Simulation summary

| Crystal | Symmetry | System | Method | Remark | Result |
|---|---|---|---|---|---|
| tetragonal Y4Ru3In intermetallic | P4/mmm, no. 123 | Ge_In, 1 in 4 | r2SCAN | - | substitutional energy -0.43 eV |
| tetragonal MoPt6Pd intermetallic | P4/mmm, no. 123 | - | vdW-DF3-opt1 | - | electronic density of states near the Fermi level (within about 0.4 eV) 0.982 states/eV per atom |
| tetragonal TiRhPtZn intermetallic | I-4m2, no. 119 | - | r2SCAN | - | lattice parameter along the a axis 4.043 Å; lattice constant c 6.984 Å; density 11.96 g/cm^3; average nearest-neighbor distance 2.671 Å; shortest interatomic distance d_min 2.671 Å |
| monoclinic GaAl3N2P2 | Cm, no. 8 | (010) surface plane, 6.9 Å film | MS-PBEl | - | electron affinity 3.35 eV |
| monoclinic CaSc2Cu9 intermetallic | C2/m, no. 12 | neutral Sc_Cu (site 3 of 3), 36-atom cell | HSE06 | doubtful: the k-mesh, or the interpolation on it, may be too coarse | electronic density of states near the Fermi level (within about 0.4 eV) 0.469 states/eV per atom |
| hexagonal titanium copper telluride (Ti6CuTe2) | P-62m, no. 189 | (10-10) surface plane, 12.2 Å film | r2SCAN | - | E_surf 1.42 J/m2 |
| tetragonal CaTaPd6 intermetallic | P4/mmm, no. 123 | neutral H_i, 32-atom cell | OFR2 | doubtful | electronic density of states near the Fermi level (within about 0.4 eV) 0.227 states/eV per atom |
| orthorhombic lead zirconium titanium oxide (Pb3Zr2TiO9) | Amm2, no. 38 | neutral Vac_Zr, 30-atom cell | HISS | - | calculated largest Eg near the Fermi energy 2.608 eV; calculated electronic gap between occupied and empty levels 2.608 eV |
| AuCu I | - | (101) surface plane, 11.1 Å film | r2SCAN+SOC | doubtful | electron work function 5.00 eV |
| trigonal cadmium gallium hafnium oxide (CdGa2HfO6) | P-3m1, no. 164 | (10-10) surface plane, 8.9 Å film | r2SCAN | - | electron affinity 4.00 eV |
| tetragonal Ti4Mo2NiRh intermetallic | P4/mmm, no. 123 | - | MS-PBEl | - | calculated bandgap energy 0.00 eV |
| monoclinic cobalt titanium sulfide (CoTi2S4) | C2/m, no. 12 | - | HSE06 | doubtful: it includes the strain energy of another functional's geometry | formation energy from the elements -1.20 eV atom⁻¹ |